First-principles data

We ran Boltzmann equation in r2SCAN, with Co's mass set to 65.4 on Be3CoSe4 (space group P-43m) (temperature: 300, mass of: Co, mass: 65.4) (remark: without scattering by spins) and found that its lattice thermal conductivity along b at 300 K by the Boltzmann equation in r2SCAN, with one element's mass changed is 37.27 W/(m K) and its lattice thermal conductivity along c at 300 K by the Boltzmann equation in r2SCAN, with one element's mass changed is 37.27 W/(m K).